DFT results

formula; symmetry; functional; remark; formation energy [eV per atom]; experiment
ScCdGe; P63mc; r²SCAN; -; -0.36; -
SnPt2Se6; P-3m1; PET-OMat-S (machine-learned potential); doubtful: it includes the strain energy of another functional's geometry; -0.36; -
ordered Ge0.5Si0.5O2; C2221; GGA-PBE; -; -2.12; -
HfPbSi2O8; Pmmm; revPBE; doubtful: it includes the strain energy of another functional's geometry; -1.87; -
SbTaC2; P63mc; PET-OMat-S (machine-learned potential); -; 0.58; -
B1 ZrC; -; r²SCAN; -; -1.07; formation enthalpy = -47 kcal/mol (single crystal, 298.15 K)
C15 ZrV2; Fd-3m; PET-OMAD-S (machine-learned potential); -; 0.05; -
BaLaSi4; P2/m; DFT-LDA; doubtful: it includes the strain energy of another functional's geometry; -0.52; -